Calculated properties

With ωB97M-V/SMD//B3LYP-D4, we obtain for the second activated complex formed when an aqueous OH⁻ ion cleaves the silicon–oxygen bond of the SiO2 model compound Si(OSiH3)F2-OSiH3 (3 further explicit waters, etchant at 1 mol/L, associative path; at this point: Si-O breaks) a bond order (Wiberg) of the Si–O linkage to the departing fragment of 0.13, an IAO charge on the central Si atom of 2.01 e and an IAO charge q(O) of the leaving atom of -1.04 e. Calculations on CF2C(O)O/Cu(111) with optB88-vdW//rev-vdW-DF2 (remark: the same calculation in rev-vdW-DF2 missed its lab check) yield a formation energy relative to H2O(g), CH4(g), HF(g) and H2(g) of 4.70 eV. With rev-vdW-DF2, we obtain for Rh on Mo's site in free-standing monolayer 2H-MoS2 (remark: such values missed their lab check) a (2+/+) CTL above the VBM of -0.45 eV, a (2+/+) CTL below the CBM of 2.18 eV, a vacuum-referenced (+2/+1) charge transition level of -6.61 eV, a (+/0) CTL above the VBM of 0.60 eV, a (+/0) CTL below the CBM of 1.13 eV and a vacuum-referenced (+1/0) charge transition level of -5.56 eV. Calculations on the aqueous cleavage of the Sn-O bond of Sn(OH)3-OSn(OH)2CH3 (a cluster model of a tin-oxo resist) by HF2⁻ (3 further explicit waters, etchant at 1 mol/L, a path on which the metal first binds the new group) with B3LYP-D4/C-PCM (remark: this method missed its lab check; another path, with a much lower barrier, may be taken instead; the metal has fewer neighbors than in many solids, so may react far more easily than its film; the metal may hold too few waters; ωB97M-V's barriers on metals are below measured ones; forms with a further bridge, which can be much lower, were left out) yield a Gibbs free energy increase at 25 °C between the two points that define the ωB97M-V barrier of 42.0 kJ mol⁻¹. Calculations on a vacancy of Hf next to a vacancy of O in HfO2 (space group Pca21) (charge -3, spin 1/2, on the O site with 3 Hf at a mean 2.10 Å, about C1 symmetry, nucleus: O with 2 Hf at 1.93 to 1.99 Å, 3.16 Å from the atom with the most spin) with DD-PBE0 on HSE06 geometries (remark: the electron may be partly the host's own) yield an isotropic part of the ¹⁷O hyperfine tensor of -10.3 MHz, a ¹⁷O dipolar hyperfine coupling T (A∥ = a_iso + 2T) of -1.46 MHz, a ¹⁷O nuclear quadrupole coupling e²Qq/h of -0.94 MHz and a spin-up minus spin-down electron count in the atom's Voronoi cell of 0.037 electrons. Calculations on an isolated pair of neutral Y and Re atoms (lowest electronic state found, relative to the separate atoms) with scalar-relativistic r2SCAN (remark: not checked against measurements) yield an E_int at R = 0.8 Å of 604.5 eV, an E_int at R = 0.9 Å of 364.9 eV and an E_int at R = 1 Å of 221.6 eV. With r2SCAN-D4/SMD//B3LYP-D4 with no outer waters, we obtain for the aqueous conversion of [Ga(C4H4O6)(H2O)4]⁺ (octahedral, singlet, ligand bound by 1 alcohol O and 1 carboxyl O, protonated at alcohol O and carboxyl O) to [Ga(C4H4O6)(H2O)3]⁺ (octahedral, singlet, ligand bound by 1 alcohol OH and 2 carboxyl O, protonated at alcohol O and coordinated alcohol O) (balanced by liquid water; ligand, in any protonation state: L-tartrate) (remark: not checked against measurements) a standard free energy change ΔG° at 25 °C of 6.1 kJ mol⁻¹. With HSE06-D3//r2SCAN+rVV10, we obtain for Zr(NMe2)4 adsorbed on fluorinated monoclinic ZrO2(-111), with 18.0 F per nm² (molecular adsorption, coverage 0.75 nm⁻²) (remark: not checked against measurements; the surface is metastable, as it has a lower form; a bond of the surface opens) an electronic adsorption energy ΔE_ads, exothermic negative of -2.66 eV. Calculations on AlCl3 on NH2/H-terminated AlN(10-10), one NH2 per top Al and one H per top N (molecular adsorption, coverage 1.08 nm⁻²) with r2SCAN+rVV10 yield a net charge of the adsorbed species by Bader partitioning of 0.03 e and an adsorption-induced change in vacuum level, ΔE_vac of 2.17 eV. With G₀W₀@r2SCAN + r2SCAN relaxation energies, we obtain for the P_N defect in c-BN (remark: the host's gap may be too narrow; not converged with the cell's size; not checked against measurements) a (+/0) CTL above the VBM of 0.50 eV. Calculations on an adlayer of Me-amd on Al-terminated θ-CuAl2(001) (1.83 nm² cell, Me-amd: N,N'-dimethylacetamidinate) with RPBE//rev-vdW-DF2 (remark: not checked against measurements) yield an average formation energy per adsorbate at a coverage of 3.8 nm⁻², relative to gas-phase CH4, NH3 and H2 of 5.41 eV. Calculations on an extra Sn atom in hydrogenated amorphous silicon nitride (SiN:H) with 20% H (mean over cells' lowest sites) with r2SCAN+rVV10 on r2SCAN geometries (remark: not checked against measurements; the glass is a bond-switching model; the guest binds to a flaw of the glass in some cells; inside a band) yield a (4+/2+) CTL above the VBM of -0.42 eV. With HSE06, we obtain for the Pt_Zn defect in wurtzite ZnO (charge +2, spin 1, about C3v symmetry, nucleus: O with 1 Pt at 2.01 Å and 3 Zn at 2.02 to 2.07 Å, 2.01 Å from the atom with the most spin, mean of 3 alike) (remark: the ground state is unsure) a p contribution to the site's PAW-sphere spin magnetisation of 0.230 electrons. With ωB97M-V//ωB97X-D3(BJ), we obtain for gaseous YI2(OH) (name: hydroxodiiodoyttrium) an Y(5s) character of the attached electron's orbital at the anion's equilibrium geometry of 42 %, an Y(4d) character of the attached electron's orbital at the anion's equilibrium geometry of 34 %, an excess-electron orbital weight outside the occupied free-atom shells (relaxed anion) of 21 % and a root-mean-square radius of the excess electron's orbital at the optimized anion geometry of 2.2 Å. With harmonic transition-state theory on r2SCAN+rVV10//rev-vdW-DF2, we obtain for the formation of SiH3SiH2SiH2* and HCl* from Si3H8* and Cl* on the Si-terminated (021) surface of C49-TiSi2 (lattice constants a < c < b) (remark: the same calculation in rev-vdW-DF2 missed its lab check on barriers; an adsorbate has partly split) a common logarithm of the rate constant of the forward reaction in s⁻¹ per site, at 200 °C and unit coverages of -10.6, a common logarithm of the rate constant of the forward reaction in s⁻¹ per site, at 300 °C and unit coverages of -6.2 and a common logarithm of the rate constant of the forward reaction in s⁻¹ per site, at 400 °C and unit coverages of -3.1. With HSE06 (partly with r2SCAN force constants) + T-matrix and Boltzmann transport, we obtain for the Tl_Si defect in diamond cubic Si (space group Fd-3m, cubic) ([defect] = 1×10²⁰ cm⁻³, q = -1, ignoring scattering from mobile carriers) (remark: the same calculation in r2SCAN missed its lab check on dopants that give free carriers) a κL reduction at 300 K of 65 % and a thermal resistivity increment ΔW (300 K) of 11 m K/kW.